Compound, Space group, Functional, Result
Rb2Cd3In, "Pmma, #51", G0W0 from r2SCAN, G0W0 quasiparticle lifetime of electrons 2 eV above the Fermi level 4.0 fs; inelastic mean free path (IMFP) of 2 eV electrons from G₀W₀ 2.13 nm; inelastic mean free path (IMFP) of 5 eV electrons from G₀W₀ 0.7 nm; τh at 2 eV (G₀W₀) 3.8 fs; G0W0 hole inelastic mean free path at 2 eV 1.5 nm
In3PTe3, "R3m, #160", HSE06, computed energy gap 1.6 eV